DFT-r2SCAN predicts that CaGaAlS4 [Cmcm] has an electron DOS effective mass of 0.50 m_0, a N$_C$ (300 K) of 9e+18 cm⁻³, a splitting between the lowest and second-lowest conduction bands of 0.86 eV, a m$_h$ of 1.4 m_0, a hole density-of-states effective mass of 2.8 m_0 and an effective density of states in the valence band at 300 K of 1.2e+20 cm⁻³.

r2SCAN+U predicts that rhombohedral MgMoF$_6$ [R-3, #148] has an electron DOS effective mass of 13 m_0, a N$_C$ (300 K) of 1.2e+21 cm⁻³, an energy distance to the next-lowest conduction band with the same spin orientation of 3.17 eV, an energy separation to the opposite-spin conduction band minimum of 1.16 eV, a m$_h$ of 19 m_0 and a hole density-of-states effective mass of 21 m_0.

DFT-r2SCAN gives monoclinic Tl$_3$PbCu$_2$F$_9$ [C2/m, #12] an electron DOS effective mass of 10 m_0, a N$_C$ (300 K) of 8.3e+20 cm⁻³, an energy distance to the next-lowest conduction band with the same spin orientation of 0.25 eV, a m$_h$ of 7.6 m_0, a hole density-of-states effective mass of 9.5 m_0 and an effective density of states in the valence band at 300 K of 7.4e+20 cm⁻³.

r2SCAN+rVV10 gives orthorhombic CsKHgS$_2$ [Cmme, #67] an electron DOS effective mass of 0.46 m_0, a N$_C$ (300 K) of 7.9e+18 cm⁻³, a splitting between the lowest and second-lowest conduction bands of 0.32 eV, a m$_h$ of 3.5 m_0, a hole density-of-states effective mass of 7.1 m_0 and an effective density of states in the valence band at 300 K of 4.7e+20 cm⁻³.

DFT-r2SCAN gives monoclinic Sc$_2$S$_3$ [C2/m, #12] an electron DOS effective mass of 0.87 m_0, a N$_C$ (300 K) of 2e+19 cm⁻³, a splitting between the lowest and second-lowest conduction bands of 0.62 eV, a m$_h$ of 0.75 m_0, a hole density-of-states effective mass of 0.99 m_0 and an effective density of states in the valence band at 300 K of 2.5e+19 cm⁻³.

DFT-r2SCAN gives tetragonal LiCa$_2$NS [P4/mmm, #123] an electron DOS effective mass of 0.43 m_0, a N$_C$ (300 K) of 7.1e+18 cm⁻³, a splitting between the lowest and second-lowest conduction bands of 1.08 eV, a m$_h$ of 0.93 m_0, a hole density-of-states effective mass of 4.0 m_0 and an effective density of states in the valence band at 300 K of 2e+20 cm⁻³.

r2SCAN+rVV10 predicts that rhombohedral Na$_2$ZnGeBr$_6$ [R3, #146] has an electron DOS effective mass of 1.1 m_0, a N$_C$ (300 K) of 2.7e+19 cm⁻³, a splitting between the lowest and second-lowest conduction bands of 0.67 eV, a m$_h$ of 5.2 m_0, a hole density-of-states effective mass of 9.6 m_0 and an effective density of states in the valence band at 300 K of 7.4e+20 cm⁻³.

DFT-r2SCAN gives hexagonal Cs$_2$NaAu$_3$(CN)$_6$ [P6$_3$/mmc, #194] an electron DOS effective mass of 0.57 m_0, a N$_C$ (300 K) of 1.1e+19 cm⁻³, a splitting between the lowest and second-lowest conduction bands of 0.00 eV, a m$_h$ of 1.5 m_0, a hole density-of-states effective mass of 3.6 m_0 and an effective density of states in the valence band at 300 K of 1.7e+20 cm⁻³.

DFT-r2SCAN predicts that rhombohedral Li$_4$CuAl$_3$O$_8$ [R-3m, #166] has an electron DOS effective mass of 4.5 m_0, a N$_C$ (300 K) of 2.4e+20 cm⁻³, an energy distance to the next-lowest conduction band with the same spin orientation of 0.20 eV, a m$_h$ of 1.7 m_0, a hole density-of-states effective mass of 3.3 m_0 and an effective density of states in the valence band at 300 K of 1.5e+20 cm⁻³.

DFT-r2SCAN gives monoclinic K$_2$Li$_3$GaO$_4$ [P2$_1$/c, #14] an electron DOS effective mass of 0.49 m_0, a N$_C$ (300 K) of 8.7e+18 cm⁻³, a splitting between the lowest and second-lowest conduction bands of 1.25 eV, a m$_h$ of 3.2 m_0, a hole density-of-states effective mass of 5.5 m_0 and an effective density of states in the valence band at 300 K of 3.2e+20 cm⁻³.

DFT-r2SCAN predicts that trigonal TbErCF$_2$ [P3m1, #156] has an electron DOS effective mass of 1.4 m_0, a N$_C$ (300 K) of 4e+19 cm⁻³, a splitting between the lowest and second-lowest conduction bands of 3.04 eV, a m$_h$ of 2.3 m_0, a hole density-of-states effective mass of 8.2 m_0 and an effective density of states in the valence band at 300 K of 5.8e+20 cm⁻³.

r2SCAN+U predicts that triclinic CsNiCr$_2$O$_8$ [P-1, #2] has an electron DOS effective mass of 9.5 m_0, a N$_C$ (300 K) of 7.3e+20 cm⁻³, an energy distance to the next-lowest conduction band with the same spin orientation of 1.97 eV, an energy separation to the opposite-spin conduction band minimum of 1.40 eV, a m$_h$ of 3.7 m_0 and a hole density-of-states effective mass of 3.4 m_0.

DFT-r2SCAN gives K3CmO3 [Imma] an electron DOS effective mass of 0.55 m_0, a N$_C$ (300 K) of 1e+19 cm⁻³, an energy distance to the next-lowest conduction band with the same spin orientation of 1.45 eV, a m$_h$ of 8.4 m_0, a hole density-of-states effective mass of 14 m_0 and an effective density of states in the valence band at 300 K of 1.3e+21 cm⁻³.

r2SCAN+rVV10 predicts that C18H14Cl4CuN4O10 [P-1] has an electron DOS effective mass of 16 m_0, a N$_C$ (300 K) of 1.7e+21 cm⁻³, an energy distance to the next-lowest conduction band with the same spin orientation of 0.06 eV, an energy separation to the opposite-spin conduction band minimum of 0.05 eV, a m$_h$ of 7.0 m_0 and a hole density-of-states effective mass of 6.4 m_0.

r2SCAN+U gives rhombohedral MnBO$_3$ [R-3, #148] an electron DOS effective mass of 6.2 m_0, a N$_C$ (300 K) of 3.8e+20 cm⁻³, an energy distance to the next-lowest conduction band with the same spin orientation of 0.11 eV, an energy separation to the opposite-spin conduction band minimum of 1.33 eV, a m$_h$ of 1.4 m_0 and a hole density-of-states effective mass of 2.5 m_0.

DFT-r2SCAN predicts that orthorhombic NaBi$_3$O$_4$At$_2$ [Amm2, #38] has an electron DOS effective mass of 0.45 m_0, a N$_C$ (300 K) of 7.6e+18 cm⁻³, a splitting between the lowest and second-lowest conduction bands of 0.48 eV, a m$_h$ of 0.79 m_0, a hole density-of-states effective mass of 2.3 m_0 and an effective density of states in the valence band at 300 K of 8.5e+19 cm⁻³.

DFT-r2SCAN predicts that triclinic Sr$_2$Ru$_3$O$_{10}$ [P-1, #2] has an electron DOS effective mass of 6.2 m_0, a N$_C$ (300 K) of 3.9e+20 cm⁻³, an energy distance to the next-lowest conduction band with the same spin orientation of 0.01 eV, a m$_h$ of 2.9 m_0, a hole density-of-states effective mass of 6.4 m_0 and an effective density of states in the valence band at 300 K of 4e+20 cm⁻³.

r2SCAN+rVV10 predicts that triclinic CdB$_3$O$_3$(OH)$_5$·H$_2$O [P-1, #2] has an electron DOS effective mass of 0.56 m_0, a N$_C$ (300 K) of 1e+19 cm⁻³, a splitting between the lowest and second-lowest conduction bands of 1.84 eV, a m$_h$ of 17 m_0, a hole density-of-states effective mass of 19 m_0 and an effective density of states in the valence band at 300 K of 2.1e+21 cm⁻³.

r2SCAN+U gives monoclinic Ca$_2$LaFe$_2$GaO$_8$ [Pm, #6] an electron DOS effective mass of 10 m_0, a N$_C$ (300 K) of 8.1e+20 cm⁻³, an energy distance to the next-lowest conduction band with the same spin orientation of 0.03 eV, a m$_h$ of 1.8 m_0, a hole density-of-states effective mass of 5.7 m_0 and an effective density of states in the valence band at 300 K of 3.4e+20 cm⁻³.

r2SCAN+rVV10 predicts that monoclinic Cs$_3$La$_2$CeS$_6$ [C2/m, #12] has an electron DOS effective mass of 1.0 m_0, a N$_C$ (300 K) of 2.6e+19 cm⁻³, an energy distance to the next-lowest conduction band with the same spin orientation of 0.18 eV, an energy separation to the opposite-spin conduction band minimum of 0.04 eV, a hole density-of-states effective mass of 19 m_0 and an effective density of states in the valence band at 300 K of 2e+21 cm⁻³.

r2SCAN+rVV10 predicts that trigonal Pb$_2$Bi$_2$S$_5$ [P-3m1, #164] has an electron DOS effective mass of 0.57 m_0, a N$_C$ (300 K) of 1.1e+19 cm⁻³, a splitting between the lowest and second-lowest conduction bands of 0.47 eV, a m$_h$ of 0.74 m_0, a hole density-of-states effective mass of 1.3 m_0 and an effective density of states in the valence band at 300 K of 3.6e+19 cm⁻³.

r2SCAN+rVV10 predicts that orthorhombic Cs$_2$PdBr$_3$F [Amm2, #38] has an electron DOS effective mass of 1.9 m_0, a N$_C$ (300 K) of 6.5e+19 cm⁻³, a splitting between the lowest and second-lowest conduction bands of 3.39 eV, a m$_h$ of 6.1 m_0, a hole density-of-states effective mass of 5.9 m_0 and an effective density of states in the valence band at 300 K of 3.6e+20 cm⁻³.

DFT-r2SCAN gives rock-salt AgBr [Fm-3m, #225] an electron DOS effective mass of 0.22 m_0, a N$_C$ (300 K) of 2.6e+18 cm⁻³, a m$_h$ of 0.69 m_0, a hole density-of-states effective mass of 5.5 m_0, an effective density of states in the valence band at 300 K of 3.2e+20 cm⁻³ and a valence-band separation E$_{v1}$ − E$_{v2}$ of 0.00 eV. In the lab, it shows a hole mass of 0.79 m_e (single crystal, polaron mass; one of two values from band anisotropy, cyclotron resonance).

DFT-r2SCAN gives monoclinic Cs$_2$Ba$_2$NpO$_6$ [C2/m, #12] an electron DOS effective mass of 11 m_0, a N$_C$ (300 K) of 9.6e+20 cm⁻³, an energy distance to the next-lowest conduction band with the same spin orientation of 0.00 eV, an energy separation to the opposite-spin conduction band minimum of 0.09 eV, a hole density-of-states effective mass of 23 m_0 and an effective density of states in the valence band at 300 K of 2.8e+21 cm⁻³.